{"compound": "Re5Sc3W", "space_group": "P63/mcm, No. 193", "system": "(11-21) facet", "method": "r2SCAN", "E_surf [J m-2]": 2.87}
{"compound": "As3In5Te2", "space_group": "P3m1, No. 156", "method": "r²SCAN+rVV10", "shear elastic modulus [GPa]": 18, "modulus of elasticity [GPa]": 48}
{"compound": "N3OZr4", "space_group": "Pm-3m, No. 221", "system": "(310) facet", "method": "r2SCAN", "E_surf [J m-2]": 1.92}
{"compound": "AgO3Ta", "space_group": "Pnma, No. 62", "method": "PBEsol", "shear elastic modulus [GPa]": 62, "modulus of elasticity [GPa]": 168}
{"compound": "BCr2", "space_group": "Fddd, No. 70", "system": "(010) facet", "method": "r2SCAN", "E_surf [J m-2]": 3.12}
{"compound": "La2CuAlO6", "space_group": "Pmna", "method": "r2SCAN", "ΔH_f [eV per atom]": -2.92}
{"compound": "Al20Ga6Na2NiO41", "space_group": "C2/m, No. 12", "system": "helium at an interstitial site", "method": "r2SCAN", "E_bind (single He interstitial) [eV]": -0.27, "lattice volume expansion due to a single helium interstitial [Å³]": -3.5}
{"compound": "Sc2CrO6", "space_group": "I-42m", "method": "r2SCAN", "mass density [g/cm^3]": 3.81, "E_hull (compound itself excluded from the hull) [meV per atom]": 45, "energy of cohesion [eV per atom]": 6.06}
{"compound": "As2O5", "space_group": "Pnma, No. 62", "method": "r²SCAN+rVV10", "mass density [g/cm^3]": 4.81, "energy of cohesion [eV per atom]": 4.12, "expt.": "As2O5 (P212121): cohesive energy = 4.0329 eV per atom (0 K); As2O5 (phase not stated): density = 4.32 g/cm³ (described as amorphous powder)"}
{"compound": "InAlSiS4", "space_group": "I222", "method": "r2SCAN", "magnetization M [Bohr magnetons per atom]": 0.00}
{"compound": "NO4Sr3V", "space_group": "P21/c, No. 14", "system": "(100) facet", "method": "r2SCAN", "remark": "on (100), next to O and Sr", "dissociation barrier of adsorbed H2 (r2SCAN) [eV]": 0.12, "r²SCAN transition state energy for dissociative chemisorption of H2 [eV]": -0.03, "r2SCAN energy of H2 fragments coadsorbed on neighboring sites [eV]": -0.48}
{"compound": "Lu6Zr21C26", "space_group": "R-3m", "method": "r2SCAN", "volume per atom [Å3/atom]": 13.6}
{"compound": "AsSeTe", "space_group": "C2/m, No. 12", "method": "r²SCAN+rVV10", "ΔH_f [eV per atom]": -0.04}
{"compound": "Ag8O27Ru8", "space_group": "P-4m2, No. 115", "system": "neutral oxygen vacancy defect, O-rich", "method": "r2SCAN", "E_f [eV]": 0.28}
{"compound": "WO2", "space_group": "P21", "system": "(10-1) surface", "method": "r²SCAN+U", "E_surf [J m-2]": 1.96}
{"compound": "F8Mo9O23", "space_group": "Cm, No. 8", "system": "(110) facet", "method": "r²SCAN+U+rVV10", "remark": "perhaps lowered by a distortion", "E_surf [J m-2]": 0.46}